tetrataenite (NiFe), Si substitutional on Fe, 1 out of 16 / PET-OMat-S (machine-learned potential) / substitution energy E_sub -1.14 eV
ordered In₀.₆Ga₀.₄P (100) (I4̄m2), 8.0 Å thin film / sX-LDA / calculated VBM–CBM gap 1.51 eV
RbLiCl2 (P4/nmm), (100) surface, 9.4 Å film / HSE06 / calculated VBM–CBM gap 6.14 eV
ordered Ta₀.₅Nb₀.₅Co₃ (P4/mmm) / MS1 / electronic density of states near the Fermi level (within about 0.4 eV) 0.626 states/eV per atom
LaPt₃Sn (P4mm), neutral La vacancy defect, 30-atom supercell, elemental reference states / r2SCAN+SOC (remark: doubtful: it includes the strain energy of another functional's geometry) / energy of formation 4.80 eV
NbRh2Al (P4/mmm), (110) surface, 6.1 Å film / TM (remark: doubtful: it includes the strain energy of another functional's geometry) / surface energy γ 2.75 J m⁻²
Na₃LuCl₆ (R3̄), neutral Lu on the Na site (site 1 of 2), 30-atom supercell, elemental reference states / vdW-DF-C09 (remark: doubtful: it includes the strain energy of another functional's geometry) / energy of formation 3.55 eV
Nb₄Ru₅Ir (P1̄) / HSE06 (remark: doubtful: it includes the strain energy of another functional's geometry) / formation enthalpy -0.40 eV per atom